First-principles data

Crystal, Symmetry, Case, Method, Result
Mn2GaAlGe2, "P4mm, tetragonal", -1.6% isotropic strain within the (110) plane, LDA, calculated bandgap 0.00 eV
SrPdZnGe2, I-4m2, -1.5% uniaxial strain along [100], PBE, c lattice constant 10.80 Å; mass density 6.644 g/cm^3; mean nearest-neighbour distance 2.718 Å; d_min(Zn–first shell) 2.566 Å; maximum first-shell Zn–neighbour separation r_max 2.591 Å; mean transverse normal strain 0.354 %